Computed values

According to rev-vdW-DF2, Se substituting for I (site 2 of 3) in La6Ge3I5 in P-1 (1 in 10) has a N(E) within ~0.4 eV of EF of 0.257 states/eV per atom.
According to DFT-PBEsol, Si substituting for Ga in Sc3ZnGa2 in P4/mmm (1 in 8) has a N(E) within ~0.4 eV of EF of 0.566 states/eV per atom.
At the SCAN+rVV10 level, a neutral Sc monovacancy (V_Sc) in ScTiNi4Ga2 in P-6m2 (calculated in a cell of 32 atoms) shows a N(E) within ~0.4 eV of EF of 0.676 states/eV per atom.
According to DFT-PBEsol, a neutral N interstitial in Ta3Ru in Pm-3n (32-atom cell) has a N(E) within ~0.4 eV of EF of 0.612 states/eV per atom.
At the DFT-r2SCAN level, a neutral Ca-on-Au antisite (next to 10 Au and 2 Ca) in CaAu7 in Fm-3m (32-atom cell) shows a N(E) within ~0.4 eV of EF of 0.306 states/eV per atom.
According to r²SCAN-L, Ag on the Pd site (Ag_Pd) (14-fold site) in Mg2Pd5P2 in P4/mmm (1-in-20 replacement) has a N(E) within ~0.4 eV of EF of 0.235 states/eV per atom.
According to LAK, neutral antisite Rh on the Pt sublattice (Rh_Pt) in RuRhPtAl3 in Amm2 (calculated in a cell of 24 atoms) has a N(E) within ~0.4 eV of EF of 0.194 states/eV per atom.
According to MVS, Se on the Sb site (Se_Sb) (next to 3 Al, 1 In and 2 Sb) in In2AlSb3 in P1 (1-in-18 replacement) has a N(E) within ~0.4 eV of EF of 0.324 states/eV per atom.